First-principles data

vacant oxygen site near the boundary between the Al2O3 overlayer and arsenic-terminated In0.5Ga0.5As(001), 5.2 Å into the amorphous Al2O3 from interface 1, the upper As-terminated (001) face of In0.5Ga0.5As against Al2O3, total charge 0, reaction: the O vacancy + H2 → 2 H on its cations | DFT-r2SCAN (remark: one path at one site in one model; only H's modes are counted, with one too many at the saddle; not checked against measurements) | ΔZPE of the forward barrier for H -0.002 eV | ΔE_ZPE‡ (forward, D) -0.002 eV | zero-point contribution to the barrier of the back reaction with hydrogen -0.028 eV | ZPE correction to the reverse activation energy (D) -0.020 eV | zero-point energy of the products minus that of the reactants, with hydrogen 0.025 eV | ZPE correction to the reaction energy (D) 0.018 eV
O dangling bond with one Si backbond close to the interface of SiO2 on Si(110), 5.7 Å into the amorphous SiO2 from interface 1, total charge 0, reaction: O-H → bare O + H on a nearby anion | DFT-r2SCAN (remark: one path at one site in one model; only H's modes are counted; not checked against measurements) | ΔZPE of the forward barrier for H -0.101 eV | ΔE_ZPE‡ (forward, D) -0.071 eV | zero-point contribution to the barrier of the back reaction with hydrogen -0.112 eV | ZPE correction to the reverse activation energy (D) -0.079 eV | zero-point energy of the products minus that of the reactants, with hydrogen 0.011 eV | ZPE correction to the reaction energy (D) 0.008 eV